Relaxed structures from a DFT study of Si on Ga's site at the Sb core of the 30° Shockley partial in GaSb (F-43m)

They can include metastable forms and reference structures, such as a clean host or a free molecule. Learned potentials proposed many of the starting structures, and made any amorphous part.

The defect in the dipole's cell (Ga287Sb288Si, charge -1), relaxed in r2SCAN:
576
Lattice="23.1983 -21.2788 1.0439 21.9976 21.2788 -0.9209 0 0 17.3492" pbc="T T T"
Sb 13.521 10.177 -0.391
Ga 31.08 11.093 -0.305
Sb 18.612 6.64 -0.202
Sb 26.135 6.629 -0.162
Ga 21.121 7.516 -0.164
Ga 28.629 7.515 -0.218
Sb 21.096 10.173 -0.173
Sb 28.6 10.168 -0.219
Ga 16.046 11.053 -0.25
Ga 23.603 11.058 -0.164
Sb 16.073 13.717 -0.217
Ga 26.205 3.975 -0.107
Sb 23.609 13.716 -0.121
Ga 18.596 14.595 -0.138
Ga 26.112 14.611 -0.148
Sb 26.151 17.27 -0.06
Ga 23.832 0.432 0.044
Sb 18.66 17.252 -0.046
Ga 21.183 18.152 -0.012
Ga 14.021 -3.115 0.253
Ga 29.066 -3.099 0.261
Sb 31.695 -7.513 0.432
Sb 34.227 -3.882 0.434
Ga 11.612 -6.77 0.492
Ga 34.211 -6.569 0.535
Sb 11.604 -4.158 0.46
Sb 9.086 -7.553 0.656
Ga 6.653 -3.1 0.825
Ga 36.773 -3.039 0.934
Sb 6.822 -0.421 1.107
Ga 4.332 0.452 1.129
Sb 44.586 -0.46 1.2
Ga 42.114 0.445 1.256
Sb 4.572 3.109 1.327
Sb 36.932 -0.393 1.413
Ga 7.134 3.928 1.397
Sb 7.195 6.603 1.498
Ga 37.317 4.056 1.625
Sb 37.356 6.695 1.658
Ga 9.725 7.475 1.686
Sb 10.262 -0.551 1.753
Sb 12.367 3.009 1.822
Sb 34.831 3.222 1.827
Ga 32.363 7.575 1.801
Sb 32.345 10.214 1.829
Ga 12.256 11.086 1.751
Ga 14.858 3.966 1.934
Sb 14.812 6.627 1.854
Sb 29.891 6.641 1.94
Sb 17.313 10.173 1.933
Ga 29.949 3.984 2.006
Sb 22.38 6.628 2.014
Ga 17.328 7.514 1.951
Ga 24.881 7.512 2.007
Sb 24.852 10.167 2
Ga 19.829 11.053 1.992
Ga 27.35 11.057 1.958
Sb 19.843 13.711 2.035
Sb 27.348 13.711 2.001
Sb 32.52 -0.438 2.131
Sb 19.945 3.092 2.057
Sb 27.466 3.089 2.064
Ga 22.446 3.973 2.072
Ga 22.354 14.598 2.057
Ga 24.909 18.157 2.135
Sb 25.135 -0.456 2.203
Ga 12.677 0.371 2.186
Ga 20.091 0.441 2.225
Ga 27.625 0.435 2.164
Sb 22.403 17.254 2.151
Sb 17.604 -0.447 2.257
Sb 20.262 -18.168 2.388
Ga 22.767 -17.27 2.359
Sb 22.836 -14.614 2.434
Ga 25.348 -13.729 2.447
Sb 20.332 -7.523 2.444
Ga 22.833 -6.642 2.432
Sb 15.259 -3.991 2.439
Sb 22.772 -3.988 2.358
Ga 17.744 -3.099 2.371
Ga 25.274 -3.109 2.367
Ga 17.851 -13.707 2.495
Sb 17.856 -11.058 2.514
Sb 25.373 -11.071 2.472
Ga 20.354 -10.176 2.469
Ga 27.891 -10.199 2.522
Sb 27.882 -7.538 2.49
Ga 15.312 -6.644 2.516
Sb 30.354 -3.985 2.473
Ga 10.335 -3.092 2.546
Ga 32.862 -3.056 2.529
Ga 30.396 -6.646 2.573
Sb 32.945 -11.118 2.683
Ga 12.852 -10.202 2.654
Sb 12.833 -7.56 2.676
Sb 35.477 -7.51 2.739
Ga 34.808 0.708 2.662
Ga 7.84 -6.666 2.848
Sb 7.878 -4.021 2.937
Ga 38.009 -6.659 2.985
Sb 38.064 -3.996 3.076
Ga 40.613 -3.13 3.176
Sb 3.036 -0.455 3.254
Si 8.241 0.258 3.318
Ga 0.567 0.453 3.298
Sb 40.884 -0.475 3.411
Ga 38.419 0.39 3.509
Sb 8.387 2.941 3.565
Sb 38.538 3.082 3.735
Ga 36.114 7.566 3.844
Ga 10.965 3.817 3.905
Sb 10.98 6.525 3.886
Sb 13.511 10.159 3.948
Ga 33.627 4.175 3.987
Sb 33.592 6.783 3.981
Ga 13.501 7.473 3.996
Ga 31.099 11.068 4.025
Sb 16.15 3.084 4.144
Sb 18.6 6.627 4.136
Ga 28.639 7.525 4.114
Sb 28.604 10.176 4.114
Ga 16.034 11.049 4.089
Sb 16.057 13.719 4.125
Sb 31.211 3.093 4.157
Ga 18.663 3.97 4.205
Ga 26.207 3.972 4.227
Sb 26.146 6.628 4.171
Ga 21.111 7.508 4.174
Sb 21.09 10.165 4.162
Ga 23.597 11.053 4.172
Sb 23.605 13.71 4.214
Ga 18.582 14.592 4.207
Ga 26.108 14.605 4.186
Ga 31.278 0.41 4.309
Sb 23.717 3.087 4.25
Sb 18.635 17.251 4.307
Sb 26.15 17.263 4.274
Ga 21.155 18.152 4.333
Sb 21.396 -0.451 4.378
Sb 28.81 -0.458 4.386
Ga 16.277 0.437 4.396
Ga 23.881 0.435 4.363
Sb 23.995 -18.163 4.523
Ga 26.519 -17.265 4.541
Sb 19.017 -3.991 4.537
Ga 21.508 -3.103 4.514
Sb 13.775 -0.479 4.48
Ga 19.021 -17.275 4.576
Sb 19.086 -14.617 4.644
Sb 26.597 -14.609 4.62
Ga 21.587 -13.727 4.61
Sb 21.603 -11.07 4.634
Ga 24.11 -10.188 4.636
Sb 24.093 -7.532 4.611
Ga 26.604 -6.657 4.642
Ga 19.078 -6.643 4.613
Sb 26.547 -4.001 4.559
Ga 14.003 -3.122 4.616
Ga 29.052 -3.104 4.603
Ga 29.128 -13.748 4.687
Sb 29.162 -11.079 4.704
Ga 16.608 -10.176 4.691
Sb 16.584 -7.527 4.668
Sb 14.121 -11.08 4.786
Ga 31.686 -10.192 4.822
Sb 31.7 -7.513 4.766
Ga 11.545 -6.611 4.824
Sb 11.502 -3.937 4.791
Sb 34.246 -3.885 4.767
Ga 34.219 -6.572 4.868
Sb 9.081 -7.564 4.986
Ga 6.643 -3.084 5.136
Ga 36.814 -3.083 5.249
Ga 34.896 0.702 5.174
Sb 6.694 -0.415 5.372
Ga 4.231 0.466 5.459
Sb 44.502 -0.458 5.576
Ga 42.026 0.444 5.646
Sb 37.176 -0.464 5.695
Sb 4.556 3.112 5.665
Ga 7.123 3.934 5.713
Sb 7.186 6.609 5.812
Ga 37.345 4.058 5.918
Sb 37.368 6.694 5.986
Ga 9.719 7.474 6.013
Sb 34.874 3.2 6.076
Ga 12.253 11.087 6.087
Sb 12.311 3.013 6.172
Sb 14.795 6.608 6.197
Ga 32.358 7.581 6.185
Sb 32.344 10.217 6.188
Ga 14.84 3.94 6.277
Ga 29.941 3.987 6.304
Sb 22.381 6.624 6.348
Sb 29.885 6.643 6.277
Ga 17.317 7.499 6.288
Ga 24.881 7.505 6.339
Sb 17.306 10.161 6.267
Sb 24.846 10.158 6.335
Ga 19.824 11.041 6.328
Ga 27.344 11.04 6.296
Sb 27.33 13.689 6.339
Sb 32.746 -0.38 6.411
Sb 19.951 3.09 6.39
Sb 27.46 3.088 6.403
Ga 22.451 3.97 6.408
Sb 19.841 13.699 6.368
Ga 22.35 14.591 6.391
Sb 17.644 -0.457 6.526
Ga 20.124 0.439 6.519
Ga 27.58 0.434 6.544
Sb 22.396 17.247 6.481
Ga 24.899 18.15 6.462
Sb 25.105 -0.46 6.564
Sb 20.243 -18.168 6.733
Ga 22.752 -17.268 6.703
Sb 22.771 -3.992 6.697
Ga 17.757 -3.108 6.696
Ga 25.271 -3.113 6.705
Ga 12.55 0.403 6.709
Sb 22.828 -14.611 6.775
Ga 17.859 -13.706 6.825
Ga 25.34 -13.723 6.788
Sb 17.86 -11.058 6.85
Sb 25.373 -11.065 6.81
Ga 20.358 -10.178 6.807
Sb 20.333 -7.526 6.784
Sb 27.891 -7.527 6.826
Ga 15.325 -6.664 6.842
Ga 22.833 -6.646 6.772
Sb 15.278 -4.014 6.767
Sb 30.378 -3.963 6.804
Ga 27.893 -10.19 6.86
Sb 12.838 -7.57 6.932
Ga 30.409 -6.63 6.904
Ga 32.891 -3.017 6.85
Sb 32.942 -11.119 7.017
Ga 12.852 -10.211 6.95
Sb 35.47 -7.51 7.08
Ga 10.307 -3.248 7.096
Ga 7.822 -6.706 7.174
Ga 37.999 -6.655 7.335
Sb 7.814 -4.066 7.265
Sb 38.041 -3.99 7.444
Ga 40.583 -3.118 7.528
Sb 2.998 -0.463 7.588
Ga 0.551 0.456 7.63
Ga 7.894 0.472 7.572
Sb 10.265 -0.663 7.737
Sb 40.756 -0.453 7.81
Ga 38.273 0.482 7.949
Sb 8.384 3.08 7.918
Sb 38.507 3.142 8.089
Sb 10.983 6.57 8.229
Ga 36.114 7.56 8.174
Ga 10.975 3.882 8.265
Ga 33.642 4.011 8.299
Sb 33.628 6.667 8.306
Ga 13.507 7.493 8.336
Sb 13.516 10.172 8.284
Ga 16.041 11.048 8.425
Ga 31.079 11.075 8.363
Sb 16.171 3.081 8.479
Sb 31.177 3.121 8.484
Ga 18.673 3.979 8.537
Sb 18.607 6.633 8.471
Sb 26.135 6.625 8.511
Ga 21.118 7.509 8.51
Ga 28.629 7.508 8.455
Sb 21.089 10.165 8.5
Sb 28.597 10.159 8.453
Ga 23.595 11.047 8.509
Sb 16.067 13.712 8.458
Ga 18.59 14.591 8.538
Ga 26.096 14.589 8.524
Ga 31.406 0.477 8.554
Sb 23.715 3.083 8.589
Ga 26.206 3.972 8.566
Sb 23.595 13.702 8.552
Sb 18.648 17.249 8.632
Sb 26.119 17.243 8.608
Sb 21.357 -0.454 8.72
Sb 28.916 -0.449 8.684
Ga 16.459 0.442 8.699
Ga 23.841 0.429 8.711
Ga 21.166 18.149 8.669
Sb 14.014 -0.493 8.764
Sb 23.991 -18.163 8.861
Ga 19.015 -17.269 8.923
Ga 26.513 -17.259 8.88
Sb 24.1 -7.528 8.948
Ga 19.07 -6.648 8.95
Sb 19.013 -3.994 8.874
Sb 26.558 -3.992 8.894
Ga 14.04 -3.153 8.946
Ga 21.504 -3.106 8.851
Ga 29.067 -3.1 8.934
Sb 19.079 -14.611 8.986
Sb 26.594 -14.605 8.958
Ga 29.129 -13.754 9.019
Ga 21.582 -13.725 8.952
Sb 21.606 -11.068 8.974
Sb 29.161 -11.083 9.04
Ga 16.601 -10.19 9.028
Ga 24.113 -10.184 8.976
Sb 16.577 -7.54 9.008
Ga 26.612 -6.65 8.977
Sb 14.104 -11.072 9.114
Sb 31.693 -7.511 9.104
Sb 11.626 -4.213 9.139
Sb 34.227 -3.881 9.108
Ga 31.683 -10.191 9.157
Ga 11.615 -6.825 9.156
Ga 34.211 -6.568 9.208
Sb 9.082 -7.572 9.317
Ga 6.611 -3.134 9.466
Ga 36.772 -3.038 9.61
Sb 6.638 -0.462 9.683
Ga 4.203 0.478 9.773
Sb 44.538 -0.464 9.911
Ga 42.078 0.447 9.954
Sb 4.563 3.121 10.001
Sb 36.935 -0.392 10.093
Ga 7.124 3.982 10.081
Sb 7.182 6.644 10.168
Ga 37.316 4.057 10.301
Sb 37.355 6.696 10.333
Ga 9.72 7.495 10.362
Ga 12.258 11.093 10.425
Sb 12.365 3.041 10.491
Sb 34.83 3.222 10.504
Sb 14.815 6.631 10.53
Ga 32.362 7.57 10.474
Sb 32.345 10.208 10.502
Ga 14.873 3.97 10.611
Sb 29.89 6.637 10.614
Ga 17.333 7.514 10.626
Sb 17.314 10.174 10.608
Ga 27.347 11.042 10.631
Sb 10.368 -0.677 10.681
Sb 19.951 3.091 10.728
Sb 27.466 3.087 10.738
Ga 22.45 3.972 10.744
Ga 29.949 3.981 10.68
Sb 22.38 6.626 10.687
Ga 24.881 7.507 10.681
Sb 24.848 10.16 10.673
Ga 19.83 11.052 10.667
Sb 19.842 13.71 10.709
Sb 27.339 13.691 10.671
Ga 22.354 14.595 10.732
Sb 32.52 -0.437 10.807
Ga 27.627 0.433 10.837
Sb 22.4 17.252 10.825
Ga 24.907 18.152 10.806
Sb 17.646 -0.456 10.911
Sb 25.138 -0.458 10.874
Ga 12.747 0.428 10.879
Ga 20.122 0.441 10.885
Ga 22.756 -17.266 11.042
Sb 22.776 -3.99 11.031
Ga 17.766 -3.11 11.041
Ga 25.277 -3.111 11.041
Sb 20.252 -18.167 11.069
Sb 22.83 -14.611 11.114
Ga 25.342 -13.725 11.131
Ga 20.355 -10.179 11.144
Sb 20.334 -7.527 11.119
Ga 22.835 -6.644 11.107
Sb 15.288 -4.019 11.118
Sb 30.353 -3.984 11.148
Ga 17.851 -13.71 11.171
Sb 17.857 -11.061 11.189
Sb 25.37 -11.068 11.151
Ga 27.889 -10.198 11.197
Sb 27.881 -7.536 11.165
Ga 15.328 -6.67 11.186
Ga 30.395 -6.645 11.247
Ga 32.861 -3.055 11.204
Ga 12.861 -10.238 11.316
Sb 12.854 -7.605 11.331
Ga 10.346 -3.273 11.254
Ga 34.808 0.708 11.34
Sb 32.943 -11.103 11.357
Sb 35.477 -7.505 11.414
Ga 7.835 -6.709 11.511
Sb 7.848 -4.069 11.578
Ga 38.01 -6.656 11.66
Ga 8.114 0.433 11.735
Sb 38.062 -3.994 11.753
Ga 40.611 -3.129 11.857
Sb 3.034 -0.46 11.94
Ga 0.565 0.454 11.989
Sb 40.873 -0.475 12.111
Ga 38.411 0.393 12.201
Sb 8.443 3.057 12.229
Sb 38.534 3.086 12.416
Ga 36.113 7.564 12.522
Ga 11.013 3.885 12.59
Sb 11.001 6.574 12.559
Sb 13.522 10.179 12.622
Ga 33.625 4.177 12.663
Sb 33.59 6.785 12.658
Ga 13.521 7.5 12.673
Ga 31.097 11.064 12.701
Sb 16.167 3.089 12.819
Sb 31.209 3.093 12.833
Sb 18.607 6.632 12.81
Sb 26.145 6.627 12.847
Ga 21.117 7.511 12.848
Ga 28.638 7.522 12.789
Sb 21.093 10.167 12.837
Sb 28.603 10.172 12.79
Ga 16.044 11.061 12.765
Ga 23.6 11.052 12.846
Sb 16.064 13.728 12.801
Sb 23.718 3.087 12.925
Ga 18.675 3.976 12.877
Ga 26.207 3.972 12.902
Sb 23.61 13.709 12.887
Ga 18.59 14.598 12.883
Ga 26.114 14.597 12.859
Sb 26.16 17.254 12.938
Ga 16.357 0.441 13.045
Ga 23.887 0.435 13.036
Ga 31.275 0.41 12.984
Sb 18.645 17.256 12.984
Ga 21.167 18.153 13.012
Sb 13.883 -0.486 13.108
Sb 21.405 -0.45 13.051
Sb 28.806 -0.458 13.063
Sb 23.998 -18.162 13.2
Ga 26.525 -17.266 13.225
Sb 19.026 -3.993 13.214
Sb 26.546 -4.002 13.236
Ga 21.515 -3.103 13.188
Ga 19.017 -17.272 13.257
Sb 19.083 -14.615 13.324
Sb 26.598 -14.609 13.3
Ga 21.584 -13.726 13.291
Sb 21.601 -11.068 13.314
Ga 24.108 -10.185 13.316
Sb 16.588 -7.534 13.349
Sb 24.091 -7.53 13.289
Ga 26.603 -6.658 13.319
Ga 19.081 -6.645 13.288
Ga 14.028 -3.139 13.278
Ga 29.051 -3.104 13.279
Ga 29.126 -13.736 13.372
Sb 29.161 -11.071 13.383
Ga 16.608 -10.181 13.368
Sb 31.699 -7.508 13.442
Sb 34.244 -3.883 13.443
Sb 14.121 -11.083 13.466
Ga 31.686 -10.187 13.501
Ga 11.577 -6.694 13.484
Ga 34.219 -6.569 13.543
Sb 11.557 -4.045 13.458
Sb 9.084 -7.569 13.662
Ga 6.669 -3.138 13.796
Ga 36.812 -3.082 13.926
Ga 34.889 0.704 13.854
Sb 6.901 -0.479 13.951
Ga 4.413 0.446 14.05
Sb 44.529 -0.459 14.272
Ga 42.045 0.445 14.335
Sb 4.604 3.105 14.328
Sb 37.165 -0.463 14.379
Ga 7.16 3.955 14.405
Sb 7.202 6.625 14.493
Ga 37.341 4.063 14.598
Sb 37.364 6.7 14.669
Ga 9.733 7.488 14.697
Sb 12.351 3.043 14.832
Sb 34.871 3.203 14.753
Ga 12.259 11.095 14.763
Sb 14.815 6.628 14.871
Ga 32.355 7.587 14.862
Sb 17.318 10.175 14.942
Sb 32.342 10.223 14.868
Ga 14.866 3.963 14.953
Ga 29.939 3.989 14.98
Sb 22.383 6.628 15.023
Sb 29.883 6.645 14.954
Ga 17.332 7.515 14.963
Ga 24.883 7.508 15.014
Sb 24.848 10.161 15.011
Ga 27.346 11.043 14.972
Ga 19.835 11.052 15.003
Sb 19.855 13.71 15.043
Sb 27.337 13.692 15.016
Sb 32.741 -0.379 15.088
Sb 19.954 3.094 15.067
Sb 27.458 3.089 15.079
Ga 22.452 3.973 15.083
Ga 22.367 14.601 15.066
Ga 24.938 18.163 15.134
Sb 17.664 -0.451 15.205
Sb 25.099 -0.459 15.244
Ga 20.138 0.443 15.194
Ga 27.576 0.435 15.222
Sb 22.426 17.258 15.154
Ga 12.63 0.425 15.251
Sb 20.249 -18.167 15.41
Ga 22.759 -17.27 15.382
Sb 15.285 -4.009 15.448
Sb 22.769 -3.989 15.377
Ga 17.762 -3.104 15.368
Ga 25.27 -3.111 15.383
Sb 22.831 -14.613 15.453
Ga 17.856 -13.703 15.504
Ga 25.344 -13.723 15.468
Sb 17.856 -11.054 15.531
Sb 25.374 -11.065 15.488
Ga 20.354 -10.174 15.486
Ga 27.894 -10.191 15.542
Sb 20.329 -7.522 15.465
Sb 27.891 -7.527 15.505
Ga 15.324 -6.66 15.517
Ga 22.83 -6.643 15.45
Sb 30.376 -3.963 15.48
Ga 32.889 -3.017 15.526
Ga 12.854 -10.213 15.637
Sb 12.842 -7.575 15.63
Ga 30.409 -6.63 15.582
Sb 32.948 -11.108 15.694
Ga 10.33 -3.281 15.686
Sb 35.474 -7.504 15.755
Ga 7.828 -6.701 15.859
Ga 38.003 -6.651 16.011
Sb 7.832 -4.063 15.95
Sb 38.045 -3.988 16.118
Sb 10.425 -0.708 16.101
Ga 40.589 -3.117 16.203
Sb 3.164 -0.453 16.229
Ga 8.057 0.423 16.214
Ga 0.674 0.447 16.284
Sb 40.759 -0.453 16.484
Ga 38.275 0.483 16.625
Sb 8.431 3.053 16.586
Sb 38.509 3.142 16.764
Ga 11.007 3.871 16.944
Sb 10.998 6.563 16.902
Ga 36.111 7.57 16.857
Ga 33.64 4.014 16.975
Sb 33.626 6.671 16.982
Ga 13.515 7.498 17.009
Ga 31.403 0.478 17.23
Sb 16.176 3.085 17.158
Sb 31.175 3.122 17.159
Ga 18.673 3.984 17.214
Sb 23.713 3.085 17.266
Sb 14.002 -0.457 17.406
Sb 21.344 -0.449 17.408
Sb 28.913 -0.448 17.361
Ga 16.451 0.439 17.369
Sb 24.019 -18.165 17.529
Ga 26.541 -17.273 17.545
Ga 21.497 -3.102 17.53
Ga 19.017 -17.269 17.597
Sb 26.609 -14.615 17.629
Ga 21.583 -13.725 17.627
Sb 21.606 -11.067 17.649
Sb 24.099 -7.526 17.624
Ga 19.063 -6.639 17.629
Sb 19.004 -3.985 17.556
Sb 26.557 -3.991 17.57
Sb 19.08 -14.611 17.661
Ga 29.143 -13.763 17.705
Sb 29.166 -11.09 17.72
Ga 16.596 -10.179 17.708
Ga 24.112 -10.183 17.651
Sb 16.568 -7.528 17.691
Ga 26.611 -6.649 17.654
Sb 14.099 -11.061 17.805
Ga 31.686 -10.193 17.837
